First-principles data

monoclinic SnZr2MoS8 (C2/m), neutral zirconium monovacancy, 24-atom host supercell, chemical potentials taken from the elemental phases; mBEEF (remark: doubtful: it includes the strain energy of another functional's geometry); formation energy: 7.1 eV